Calculated properties

rev-vdW-DF2 run on Al(N(CH3)2)I2 adsorbed on Al/Cu-terminated η2-CuAl(001) (axes b < c < a) finished: nearest surface Cu distance from adsorbate Al = 2.36 Å, shortest bond between an Al atom of the adsorbate and an Al atom of the surface = 2.83 Å, nearest surface Al distance from adsorbate N = 2.01 Å, nearest surface Al distance from adsorbate I = 2.83 Å, Al–N bond length in the adsorbate = 1.99 Å, C–N bond length in the adsorbate = 1.48 Å